DFT results

Calculations on lithium at the magnesium position (next to 8 Mg and 6 Zn) in Mg4Zn3 in No. 148 (1 out of 16) with DFT-LDA yield a DOS within ~0.4 eV of EF of 0.293 states/eV per atom.
Calculations on the (110) surface of GaAlBi2 in I-42d (9.0 Å film) with HSE12 yield an ionization potential of 4.55 eV.
Calculations on neutral tellurium on the mercury site (site 3 of 3) in MgHg3Zn2Te6 in No. 156 (calculated in a cell of 36 atoms) with DFT (PBEsol) yield a calculated energy gap between occupied and unoccupied states of 0.112 eV and a calculated widest DOS gap near the Fermi level EF of 0.222 eV.
With DFT-LDA, we obtain for Mg12S10TeSe in No. 5 an average electron effective mass of 0.22 m_e.
With r2SCAN meta-GGA, we obtain for palladium at the copper position in stannite Cu2HgSiTe4 in No. 121 (with 12.5% palladium) a calculated energy gap between occupied and unoccupied states of 0.000 eV.
Calculations on the (100) surface of MgNi6In5 in C2/m (19.6 Å film) with HSE06 hybrid DFT yield a DOS within ~0.2 eV of EF of 0.373 states/eV per atom.
Calculations on the (010) surface of Zr2CoGe2 in C2/m (7.9 Å film) with HSE06 hybrid DFT yield a work function of 4.26 eV.
With rMS-RPBEl, we obtain for S substituting for P in AsP in R-3m (1 in 26) (remark: doubtful: it includes the strain energy of another functional's geometry) a substitutional energy of 1.22 eV.
Calculations on Ti2Pd3Ag in No. 99 with r2SCAN meta-GGA yield a DOS within ~0.4 eV of EF of 0.487 states/eV per atom.
Calculations on a neutral Au vacancy in La2Ni3AuAs4 in P-4m2 (40-atom cell) with r2SCAN meta-GGA yield a mean outward displacement of first-shell atoms from the defect site of -0.161 angstrom and a max. displacement of host atoms of 0.163 angstrom.
With r2SCAN meta-GGA, we obtain for BaZnP2O7 in No. 2 a unit-cell edge length a of 5.310 angstrom, a lattice parameter b of 7.363 angstrom and a c of 7.595 angstrom.
With DFT-LDA, we obtain for a neutral sulfur vacancy (next to 3 Cd and 1 Zn) in CdZn5S2Se4 in No. 156 (vs. pure elements, 36 atoms/cell) (remark: doubtful: it includes the strain energy of another functional's geometry) a formation energy E_f of 3.14 eV.
Calculations on a (010) film of Sc7Rh2Se2 (about 14 Å thick (on the ordered crystal's own axes), with Ir for the outermost Rh) with optB88-vdW yield a work function of 4.13 eV.
Calculations on a neutral indium vacancy (site 1 of 3) in Au4In3Sn2Sb in No. 156 (vs. pure elements, 30 atoms/cell) with MS-B86bl (remark: doubtful: it includes the strain energy of another functional's geometry) yield a formation energy E_f of 0.80 eV.
With PET-MAD-S 1.6 (machine-learned potential), we obtain for germanium at the carbon position (site 1 of 4) in SnSi7C8 in No. 5 (1 out of 24) (remark: doubtful: the cell isn't fully relaxed) a substitutional energy of 3.68 eV.
Calculations on the (11-20) surface of SrPtSb in P-6m2 (6.8 Å film) with HSE06 hybrid DFT yield a DOS within ~0.2 eV of EF of 0.588 states/eV per atom.